Calculated properties

crystal, space group, system, method, remark, enthalpy of formation [eV atom⁻¹]
orthorhombic Ba2SO, Pmma, -, N12, -, -2.07
cubic ScAg4Sn, F-43m, -, SevenNet-0 (machine-learned potential), -, -0.16
monoclinic Hf2NbTe6, C2/m, -, HSE06+D3(BJ), -, -0.77
Sr2AuHg3, Imm2, -, DFT (PBEsol), -, -0.58
triclinic C9H11NS3, P1, -, r2SCAN+D3(BJ), -, -0.08
tetragonal PdAuCu2In8, I4/mmm, -, DFT (r2SCAN), -, -0.24
tetragonal SrAg2S2, I4_1/amd, -, mBEEF, doubtful: it includes the strain energy of another functional's geometry, -1.06
hexagonal Sc2Te, P6_3mc, -, SCAN, doubtful: it includes the strain energy of another functional's geometry, -0.65
Cu2CdCl4, I-42m, -, DFT (r2SCAN), -, -0.85
cubic Pd3Zn, Fm-3m, -, DFT (PBEsol), -, -0.29
trigonal ordered WTiS1.5Te2.5, P3m1, -, rVV10, -, -0.52
trigonal Nb3TiSi2Sn2, P3m1, -, hybrid DFT (HSE06), -, -0.32
Sc4GeTe3, Pm-3m, -, MACE-MPA-0 (machine-learned potential), -, -1.05
hexagonal Ti6Bi2P, P-62m, -, DFT (PBEsol), -, -0.57
monoclinic Zr8Co4SnSb3, Cm, -, PET-OMat-S (machine-learned potential), -, -0.52
CuGa2Te4, I-42m, started as I-42m, PET-OMAD-S (machine-learned potential), -, -0.21
tetragonal MgAg2SnSe4, I-4, -, DFT (PBEsol), -, -0.45
Al2Te2ClBr, Cm, -, vdW-DF-cx, doubtful: it includes the strain energy of another functional's geometry, -0.92
FeSiAl, I4mm, -, PET-OMat-S (machine-learned potential), -, -0.34
monoclinic SrYAuS3, C2/m, -, WC, doubtful: it includes the strain energy of another functional's geometry, -1.60
monoclinic Mg2FeTaN4, P2/m, -, DFT (r2SCAN), not the ground state; doubtful: it includes the strain energy of another functional's geometry, -0.90
trigonal Sn7Ge4Pb, P3m1, -, OFR2, doubtful: it includes the strain energy of another functional's geometry, 0.07
tetragonal In4GeBi2Te, I-42m, -, PET-OMAD-S+D3(BJ) (machine-learned potential), -, 0.06
orthorhombic VTa3B4, Pmm2, -, RPA@r2SCAN, -, -0.84